Q: What does r2SCAN+rVV10 give for C14H30O22S2Zn (space group No. 2)?
A: The mean Bader basin volume V_Bader of Zn is 8.8 Å³, the mean Bader basin volume V_Bader of H is 2.6 Å³, the mean Bader basin volume V_Bader of C is 9.3 Å³, the mean Bader basin volume V_Bader of O is 17.7 Å³ and the mean Bader basin volume V_Bader of S is 5.2 Å³.